Calculated properties

[PBE] monoclinic titanium cobalt palladium silicide (TiCoPd3Si10) (space group Cm), neutral antisite Pd on the Si sublattice (Pd_{Si}) (site 9 of 10), 45-atom supercell, referenced to the pure elements: defect formation energy = -1.22 eV